DFT results

low-density non-crystalline InGaZnO4 (mass density 5.53 g/cm³), O atom (bonded to 3 In; 3.07 Å from the defect) at an O vacancy (charge +2; the missing O was bonded to 2 In and 2 Zn; nearest metals In at 2.0 Å, Zn at 2.5 Å, In at 2.6 Å, Zn at 3.1 Å and Zn at 3.3 Å); DFT (r2SCAN) (remark: such values missed their lab check; a learned potential made the glass; includes a lasting rearrangement of the glass); quadrupole coupling C_Q of ¹⁷O: 4.96 MHz; field-gradient asymmetry η: 0.50